Simulation summary

## polar orthorhombic (Pca21) HfO2 with Y on 6.25% of the cation sites and V on 6.25% of the cation sites, stress-free, one quasi-random Hf28Y2V2O64 cell, single domain, axis 1 the long one and 3 along the polarization as counted from fluorite
PBEsol results
remark: not checked against measurements
elastic modulus C44: 77 GPa
elastic modulus C55: 67 GPa
elastic modulus C66: 95 GPa